Computed values

Task: estimate the r2SCAN result for YRh₂Zn₃ [P6/mmm].
Answer: mean density of states in a window of roughly ±0.2 eV centred on EF 0.522 states/eV per atom

Task: estimate the HSE06 result for Zr₂TaVGe₂ [Immm].
Answer: mean density of states in a window of roughly ±0.2 eV centred on EF 0.339 states/eV per atom

Task: estimate the r²SCAN-L result for SbGa3P2As2 [R3m].
Answer: mean density of states in a window of roughly ±0.2 eV centred on EF 0.353 states/eV per atom

Task: estimate the BEEF-vdW result for La4PTe2Se [P2/m] (on the lattice of La4PTe2S).
Answer: mean density of states in a window of roughly ±0.2 eV centred on EF 0.512 states/eV per atom

Task: estimate the AM05 result for NbZrW₂C₄ [P2/m].
Answer: mean density of states in a window of roughly ±0.2 eV centred on EF 0.356 states/eV per atom

Q: What does SOGGA give for TiMoAs2 [Pmc21]?
A: The mean density of states in a window of roughly ±0.2 eV centred on EF is 0.414 states/eV per atom.

Task: estimate the PBEsol result for ordered Ti₂PdSi₁.₅Ge₀.₅ [Amm2].
Answer: mean density of states in a window of roughly ±0.2 eV centred on EF 0.545 states/eV per atom

Q: What does r2SCAN give for ordered W₀.₅Mo₀.₅PSb [Cm] (+2.4% biaxial strain in the (001) plane, other dimensions held)?
A: The mean density of states in a window of roughly ±0.2 eV centred on EF is 0.212 states/eV per atom, the strain energy is 21.45 meV/atom and the avg. in-plane stress (+ = tension) is 7.600 GPa.